Simulation summary

Li on Zr's site in monoclinic ZrO2 (P21/c) (net spin 1 μB at charge 0 and 0 μB at charge -1) was studied in HSE06 (remark: such values missed their lab check), where its luminescence band width at 0 K for capture of an electron by the defect with charge 0 equals 0.60 eV.

Within HISS, an iron interstitial (Feᵢ) in β-Si₃N₄ (overall spin moment 2 μB when the defect charge is -2, 1 μB when it is -3) (remark: the same atoms are lower as another defect; may be a broken-symmetry spin state; such values missed their lab check) is found to have a free-to-bound emission linewidth at 0 K (hole capture in charge state -3) of 0.50 eV.

Oxygen-site selenium (SeO) in α-quartz SiO₂ (P3₂21, #154) (spin magnetic moments of 1 and 0 μB in charge states -1 and -2, respectively, metastable in charge state -1) was studied in DD-r2SCAN (remark: one charge is never the lowest (negative U); such values missed their lab check), where its luminescence band width at 0 K for capture of an electron by the defect with charge -1 equals 0.56 eV and its free-to-bound emission linewidth at 0 K (hole capture in charge state -2) equals 0.55 eV.

A rhodium interstitial (Rhᵢ) in m-HfO₂ (overall spin moment 1 μB when the defect charge is +2, 0 μB when it is +1) was studied in DD-r2SCAN (remark: the host also self-traps holes; such values missed their lab check), where its free-to-bound emission linewidth at 0 K (hole capture in charge state +1) equals 0.48 eV.

Gallium-site rhodium (RhGa) in gallium nitride (GaN) (overall spin moment 0 μB when the defect charge is +2, 1 μB when it is +1) was studied in DD-r2SCAN (remark: such values missed their lab check), where its luminescence band width at 0 K for capture of an electron by the defect with charge +2 equals 0.43 eV.

Interstitial Ti in 4H-SiC (P63mc) (net spin 2 μB at charge +2 and 3 μB at charge +1) was studied in r²SCAN (remark: such values missed their lab check), where its luminescence band width at 0 K for capture of an electron by the defect with charge +2 equals 0.35 eV and its free-to-bound emission linewidth at 0 K (hole capture in charge state +1) equals 0.39 eV.

Within DD-r2SCAN, tin on a lattice site neighboring a silicon vacancy (SnSi–VSi) in Si (overall spin moment 1 μB when the defect charge is +1, 2 μB when it is 0) (remark: it has rearranged away from the named sites; the spin is unsure; such values missed their lab check) is found to have a luminescence band width at 0 K for capture of an electron by the defect with charge +1 of 0.07 eV and a free-to-bound emission linewidth at 0 K (hole capture in charge state 0) of 0.06 eV.

Within r²SCAN, a vacancy of O in HfZrO4 (Pc) (on the O site with 2 Hf + 1 Zr neighbours at a mean 2.11 Å, net spin 0 μB at charge +2 and 1 μB at charge +1) (remark: the host also self-traps holes; such values missed their lab check) is found to have a free-to-bound emission linewidth at 0 K (hole capture in charge state +1) of 0.49 eV.